Calculated properties

According to HSE06, MgIr$_{2}$Ga (P4/mmm, no. 123) (+1.5% biaxial strain parallel to (100)) has a computed band gap of 0.00 eV.

According to HSE06, SiGe (Fmmm, no. 69) (at p = 3 GPa) has a volume of 21.8 Å³ per atom.

According to HSE06, Ag$_{2}$Au$_{2}$SnSb (P4mm, no. 99) has a computed band gap of 0.00 eV.

At the PBEsol level, TaVAu6 (Cmmm) shows an energy of formation of 0.00 eV per atom.

According to PBEsol, CuGaSnTe$_{4}$ (I$\bar{4}$, no. 82) has a shear modulus (Hill average) of 18.41 GPa, a Young's modulus (Hill average) of 46.11 GPa, an elastic constant C11 of 47.82 GPa, an elastic constant C12 of 23.91 GPa, an elastic constant C13 of 22.13 GPa and an elastic constant C33 of 47.56 GPa.

According to r2SCAN, NaHTe (P2$_{1}$/m, no. 11) (remark: without LO-TO splitting) has a top optical phonon of 2088 cm⁻¹.

According to rev-vdW-DF2, YSc$_{3}$Al$_{4}$Si$_{4}$ (Cm, no. 8) (remark: doubtful: it includes the strain energy of another functional's geometry) has an energy of formation of -0.60 eV per atom.

According to r2SCAN, Li$_{5}$InO$_{4}$ (C2/m, no. 12) has a density of 3.346 g/cm³, a mean distance to the nearest neighbour of 1.961 Å, a lattice constant a of 4.679 Å, a lattice constant b of 9.900 Å, a lattice constant c of 4.647 Å and a β of the conventional cell of 100.1 °.

At the GAM level, In3GaN2As2 (Cm) shows a lowest optical phonon at the zone centre (negative if imaginary) of 53.72 cm⁻¹.

According to LAK, Zr2N2Se (P-3m1) (remark: doubtful: it includes the strain energy of another functional's geometry) has an energy of formation of -1.82 eV per atom.

At the optB88-vdW level, InAsSSe3 (P1) shows a computed smallest direct gap of 1.030 eV.

According to MGGAC, MgZn3S3Se (Amm2) (-3% biaxial strain in the (001) plane) has a computed band gap of 3.16 eV.

At the HSE06 level, IrGe$_{2}$ (P6/mmm, no. 191) shows a density of states within about 0.2 eV of the Fermi level of 0.627 states/eV per atom and an energy relative to the Fm-3m structure of 900.1 meV/atom.

According to PET-OMAD-S (machine-learned potential), Rb$_{2}$TeO$_{3}$ (P321, no. 150) (+1.5% biaxial strain parallel to (0001)) has a lowest optical phonon at the zone centre (negative if imaginary) of 49.62 cm⁻¹.

According to r2SCAN, Cs$_{2}$KCo$_{3}$Se$_{6}$ (C2/m, no. 12) (+2.4% biaxial strain parallel to (100)) has a volume of 23.6 Å³ per atom.

According to r2SCAN, Hf$_{3}$TaC$_{4}$ (P4/mmm, no. 123) has a volume of 12.1 Å³ per atom.